DFT results

[r2SCAN] ordered ZrPtSi0.5Ge0.5 [Pmn21, #31]: energy of mixing from ZrPtSi and ZrPtGe in the Pnma structure = -1.432 meV/atom